First-principles data

Formula; Symmetry; Case; Method; Remark; Result
cubic cobalt iron aluminum silicide Co8Fe4AlSi3; Pm-3m; +3% biaxial strain in (001), no Poisson relaxation; PBEsol; -; "mean distance to the nearest neighbour 2.440 Å; shortest distance from Fe to its first shell of neighbours 2.422 Å; longest distance from Fe to its first shell of neighbours 2.475 Å"
tetragonal Ta-Co compound Ta8Co; I4/mmm; -3% biaxial strain in (001), no Poisson relaxation; r²SCAN; -; "mean distance to the nearest neighbour 2.720 Å; shortest distance from Co to its first shell of neighbours 2.701 Å; longest distance from Co to its first shell of neighbours 2.701 Å"
orthorhombic Li-Cu compound Li7Cu; Cmmm; at the lattice parameters of Ag7Cu; PBEsol; -; "mean distance to the nearest neighbour 2.663 Å; mean distance from the Li site to its 12 nearest neighbours 2.857 Å"
Zr2Ag2Mg3Sn; Fmmm; on the lattice of Zr2Ag2In3Sn; r²SCAN; -; "mean distance to the nearest neighbour 3.045 Å; mean distance from the Mg site to its 12 nearest neighbours 3.090 Å"
tetragonal barium scandium nitride Ba2ScN4; I4/mmm; at the lattice parameters of Ba2ScO4; r²SCAN; -; "mean distance to the nearest neighbour 2.251 Å; mean distance from the N site to its first shell of neighbours 2.088 Å"
monoclinic W2Mo2NbCrC6; Cm; -3.6% biaxial strain in (001), no Poisson relaxation; r²SCAN; -; "mean distance to the nearest neighbour 2.109 Å; shortest distance from W to its first shell of neighbours 2.128 Å; longest distance from W to its first shell of neighbours 2.138 Å"
orthorhombic inverse perovskite Ca3SiO; Pnma; +1% biaxial strain in (010), no Poisson relaxation; HSE06; -; "mean distance to the nearest neighbour 2.526 Å; shortest distance from O to its first shell of neighbours 2.369 Å; longest distance from O to its first shell of neighbours 2.390 Å"
ZnRhSi2; P4/nmm; +4.5% uniaxial strain along [010], other dimensions held; r²SCAN; -; "mean distance to the nearest neighbour 2.458 Å; shortest distance from Rh to its first shell of neighbours 2.396 Å; longest distance from Rh to its first shell of neighbours 2.758 Å"
La2CuO4; Cmce; +3% biaxial strain in the (001) plane, other dimensions held; r²SCAN; -; "mean distance to the nearest neighbour 2.185 Å; shortest distance from La to its first shell of neighbours 2.369 Å; longest distance from La to its first shell of neighbours 2.825 Å"
ScAgLi2; Fm-3m; -; PBEsol; doubtful; mean distance to the nearest neighbour 2.792 Å
PdPt4; C2/m; +1% uniaxial strain along [010], other dimensions held; r²SCAN; -; "mean distance to the nearest neighbour 2.766 Å; shortest distance from Pd to its first shell of neighbours 2.771 Å; longest distance from Pd to its first shell of neighbours 2.808 Å"
monoclinic La4N2O3; C2/m; +2.4% biaxial strain in (001), no Poisson relaxation; HSE06; -; "mean distance to the nearest neighbour 2.425 Å; shortest distance from N to its first shell of neighbours 2.363 Å; longest distance from N to its first shell of neighbours 2.397 Å"